Simulation summary

| Formula | Symmetry | Case | Method | Remark | Energy difference ΔE with respect to the Cmc21 phase [meV atom⁻¹] |
|---|---|---|---|---|---|
| SiSe | Fm-3m | - | BEEF-vdW | - | 443.6 |
| SiP | C2/m | - | OFR2 | doubtful: it includes the strain energy of another functional's geometry | 0.130 |
| SiTe | Cmc21 | P21 before optimization | LDA | doubtful: it includes the strain energy of another functional's geometry | 0.010 |